Calculated properties

formula	symmetry	case	functional	remark	result
amorphous Ga-Zn mixed oxide with a molar Ga-to-Zn ratio of 5:1	-	O atom (neighbours Ga at 1.86 Å (which has 3 O), Ga at 1.87 Å (4 O), Zn at 2.05 Å (4 O); 2.74 Å from the defect) at an O vacancy (charge +1; the missing O was bonded to 3 Ga; nearest metals Ga at 1.5 Å, Ga at 1.9 Å, Ga at 2.2 Å, Ga at 3.2 Å and Ga at 3.6 Å)	LAK on r²SCAN geometries	not checked against measurements; a learned potential made the glass; this form is never the stable one in HSE06	isotropic hyperfine interaction constant of the ¹⁷O nucleus -70.0 MHz; smallest-magnitude ¹⁷O A-tensor principal component -54.0 MHz; principal ¹⁷O hyperfine coupling constant of intermediate magnitude -55.0 MHz; ¹⁷O hyperfine principal value (largest in magnitude) -102 MHz
the transition state in the aqueous cleavage of the Si-Si bond of SiH2(SiH3)-SiH3 (a cluster model of silicon) by water	-	3 further explicit waters, in pure water, direct path with no adduct; at this point: Si-O forms, Si-Si breaks and 4 H transfers	ωB97M-V/SMD//B3LYP-D4	-	WBI of the Si–Si bond to the leaving group 0.11; intrinsic atomic orbital (IAO) charge on the Si center 0.80 e; q_IAO(leaving Si) -0.22 e; Si-O Wiberg bond order (forming bond) 0.67
the reaction CH3CHCH* → CH3CHC* + H* on Co(0001)	-	-	RPBE//rev-vdW-DF2	not checked against measurements	surface reaction energy ΔE, each adsorbate in its own cell -0.27 eV
a-SiO2 (4.1 OH/nm²)	-	C atom (in C3H10N, which has no bond to the surface; bonded to 3 H and N) of reacted HNEtMe (turned into C3H10N (with H from the slab, with no bond to the surface)), coverage 0.69 × 10¹⁴ cm⁻²	PBEsol ΔSCF on r²SCAN+rVV10 geometries	not checked against measurements; one small patch, and a learned potential made the glass; the surface is metastable, as it has a lower form; other products may be lower	core-level C 1s binding-energy shift (relative to C bonded to 3 H and N in gaseous HNEtMe) 1.01 eV
the aqueous reaction H2O2 + GeH(GeH3)2(SiH3) → H2O + Ge(OH)(GeH3)2(SiH3)	-	undissociated molecules at 1 mol/L in pure water, no explicit solvent	PBE0-D3(BJ)/SMD//B3LYP-D4	checked against only a few measurements	Gibbs free energy change for the reaction at 25 °C -341.3 kJ mol⁻¹
4H-SiC	P63mc	interstitial Ag, net spin 1 μB at charge 0 and 0 μB at charge -1, in a metastable form at charge -1	HSE06 + one-dimensional multiphonon theory	one charge is never the lowest (negative U); such values missed their lab check badly, and real capture can be far faster	electron capture cross section by direct multiphonon emission at 300 K for the defect in charge state 0 9.3e-15 cm²; electron capture cross section by direct multiphonon emission at 150 K for the defect in charge state 0 1.2e-14 cm²; electron capture cross section by direct multiphonon emission at 450 K for the defect in charge state 0 7.9e-15 cm²; electron capture coefficient Cn at 300 K by direct multiphonon capture, initial charge state 0 1.8e-07 cm³/s; activation energy of the electron capture cross-section near 300 K, charge state 0 -0.01 eV
the gas-phase ion-pair formation e⁻ + ZnCl(NH2) → ZnCl⁺ + NH2⁻ + e⁻	-	-	PBE0-D3(BJ)//ωB97X-D3(BJ)	not checked against measurements	thermochemical threshold Eth(0 K) 11.79 eV
the gas-phase ion-pair formation e⁻ + Mo(C2H4)(CO) → Mo(C2H4)⁻ + CO⁺ + e⁻	-	-	B2GP-PLYP-D3(BJ)//ωB97X-D3(BJ)	not checked against measurements; a ground state's spin is unsure	thermochemical threshold Eth(0 K) 14.81 eV
diamond cubic Si	Fd-3m	interstitial Ir, charge 0, spin 1/2, about Cs symmetry, nucleus: Si with 4 Si at 2.35 to 2.37 Å, 3.8 Å from the atom with the most spin, mean of 2 alike	PBEsol on HSE06 geometries	the isotropic part lacks core polarization	isotropic HFCC of ²⁹Si -14.6 MHz; ²⁹Si anisotropic HFCC A_aniso (A∥ = A_iso + 2A_aniso) -1.81 MHz
gas-phase dissociative ionization e⁻ + Mo(O)EtCl → MoEtCl + O⁺ + 2 e⁻	-	-	B2GP-PLYP-D3(BJ)//ωB97X-D3(BJ)	not checked against measurements; a ground state's spin is unsure	thermochemical threshold Eth(0 K) 20.25 eV
N_O in amorphous In-Zn oxide (In:Zn = 1:1)	-	net charge 0, N-In bond distances: 2.15/2.16/2.20 Å	r2SCAN	a learned potential made the glass	net charge on that N (Bader partitioning) -1.08 e
single Sb adatom on a freestanding 1T-SnS2 monolayer	-	-	r²SCAN+rVV10	depends on the cell's size; a carrier spreads over the cell; such values missed their lab check	(+/0) thermodynamic transition level above the valence band edge 1.52 eV; (+/0) thermodynamic transition level below the conduction band edge 0.44 eV; ε(+1/0) − E_vac -5.60 eV
Ir2Si-terminated MnP-type IrSi(101) / 2.4 O atoms per nm² / Ir2Si-terminated MnP-type IrSi(101) junction	-	from bottom to top, no twist between close-packed directions, aligned leads	PBEsol	the same calculation in r2SCAN missed its lab check; an idealized interface; the parted faces rebuild	W_sep (weakest cleavage plane) 3.48 J/m^2
amorphous oxide with a metal composition of In:Ga:Zn = 2:1:1	-	In atom (bonded to 6 O at 2.07 to 2.40 Å), undefected host, quenched structure no. 7	HSE06 on r²SCAN geometries	such values missed their lab check, which had only other elements; a learned potential made the glass	QCC C_Q for In-115 -232 MHz
bare Cu(111)	-	ordered monolayer of C6H6O (R-OH → RO* + ½ H2, R = phenyl), 4.55 molecules per nm², 2 per cell	optB88-vdW on rev-vdW-DF2 geometries	not checked against measurements	ΔE_rxn per molecule (vs uncoated surface + gas, negative if favourable) -0.74 eV
the gas-phase ligand exchange WF6 + BCl3 → WClF5 + BCl2F	-	-	CCSD(T)//ωB97X-D3(BJ)	not checked against measurements; its basis overbinds saddles with such heavy atoms, so the barrier is probably too low	ΔHTS (298 K, singlet, step 2 of 2, vs. separated reactants) 60.6 kJ mol⁻¹
O-deficient, Sc-doped monoclinic Hf0.5Zr0.5O2 (P21/c), 12.5% of cation sites holding Sc and 3.12% of O sites empty for charge neutrality	-	stress-free, Hf14Zr14Sc4O62 SQS supercell, one configuration	HSE06	-	mean static dielectric constant at fixed strain 17.6; lowest principal low-frequency permittivity at constant strain, electronic plus ionic 15.3; intermediate principal value of the clamped static dielectric tensor 18.3; largest principal static dielectric constant at fixed strain 19.1
amorphous oxide with a metal composition of In:Ga:Zn = 2:2:1	-	In atom (neighbours O at 2.10, 2.12, 2.13 and 2.19 Å; H at 1.81 Å; nearest metal Zn at 3.11 Å; 1.81 Å from the defect) at interstitial H (charge -1; as H on metal; nearest metals In at 1.8 Å, Ga at 1.9 Å, Zn at 3.3 Å, In at 3.4 Å and In at 3.4 Å)	LAK ΔSCF on r²SCAN geometries	not checked against measurements; a learned potential made the glass; usually not the lowest form at this charge; includes a lasting rearrangement of the glass; without the cell's charged background, about 0.2 eV higher per unit of positive charge	In 3d BE shift vs. mean In BE of the defect-free film -0.16 eV
formation of CH3C(O)CHC(CH2)O* + OH* from acac* + O* on the Rh(111) facet	-	acac: acetylacetonate	rev-vdW-DF2	this method missed its lab check	activation energy relative to the separately adsorbed reactants 1.11 eV
layered hexagonal (held flat) AlN with Zn on 25% of the cation sites and Si on 25% of the cation sites	-	stress-free, one quasi-random Al24Zn12Si12N48 cell	PBEsol	not checked against measurements	total energy difference with respect to the wurtzite phase 349.8 meV per formula unit
O vacancy near the interfaces of HfO2 over SiO2 on Si(110)	-	0.3 Å into the amorphous SiO2 from interface 1, the upper (110) face of Si against SiO2, total charge 0, reaction: Si-Si + H2 → Si-H + H-Si	r²SCAN+rVV10	one path at one site in one model; not checked against measurements	initial-state energy, EIS, with the lone neutral site and H2 in the gas phase as the energy zero -0.09 eV; transition-state energy relative to the isolated neutral site and gas-phase H2 1.09 eV; relative energy of the final state (zero: separated neutral site and H2 gas molecule) -1.22 eV
amorphous oxide with a metal composition of In:Ga:Zn = 4:1:1	-	In atom (bonded to 5 O; to 6 O without the defect; 3.93 Å from the defect) at interstitial H (charge +1; as a hydroxyl; nearest metals Zn at 2.3 Å, In at 2.6 Å, Ga at 2.7 Å, In at 2.7 Å and In at 2.9 Å)	LAK on r²SCAN geometries	such values missed their lab check, which had only other elements; a learned potential made the glass; includes a lasting rearrangement of the glass; the sign means little, as η is near 1	QCC C_Q for In-115 71 MHz
amorphous InGaZnO4	-	O atom (neighbours Ga at 1.79 Å (which has 4 O), Zn at 1.98 Å (3 O), In at 2.11 Å (6 O); 3.61 Å from the defect) at an O vacancy holding one H (charge -1; as H on metal; the missing O was bonded to 1 In, 1 Ga and 2 Zn; nearest metals Ga at 2.0 Å, In at 2.1 Å, Zn at 2.3 Å, Zn at 2.4 Å and In at 3.6 Å)	r2SCAN	such values missed their lab check; a learned potential made the glass; it may ionize in a larger cell; metals trap two of the electrons, and in HSE06 such forms are almost never as stable as charge +1	oxygen-17 quadrupolar coupling C_Q 4.54 MHz; electric-field-gradient (EFG) asymmetry η 0.78
a free-standing (001) film of 6 cation layers cut from polar orthorhombic (Pca21) HfO2	-	polar axis c, with 2 H2O taken up on each face per 26 Å² cell, faces named by its polarization as cut	r²SCAN+rVV10	not checked against measurements; the film left that phase as it relaxed, and what it became depends on the search	surface excess energy per unit area relative to the parent crystal and gaseous H2O at 0 K, averaged over both sides -0.077 J/m^2; excess energy over the bulk monoclinic (P21/c) polymorph and free H2O molecules at 0 K 23.8 meV per cation